DFT results

## monoclinic V$_{10}$NbW (C2/m), C2/m-ordered
BEEF-vdW results
DOS within ~0.4 eV of E$_{F}$: 1.534 states/eV per atom

## tetragonal Sc$_{6}$Ru$_{4}$FeCo (P4/mmm), uniaxially strained by +2% along [100]
GGA-PBEsol results
DOS within ~0.4 eV of E$_{F}$: 0.886 states/eV per atom
DOS spin polarization near E$_{F}$: -20.74 %
max. atomic spin moment m$_{s}$: 1.808 μ_B
longitudinal stress in uniaxial tension (+) or compression (−): 3.469 GPa